{"compound": "tetragonal KGaGeO₄", "space_group": "I4̄", "system": "I-4 order with 33% unlike pairs", "method": "DFT (LDA)", "remark": "doubtful: it includes the strain energy of another functional's geometry", "energy relative to the I-4 order with 100% unlike pairs [meV/atom]": 66.28}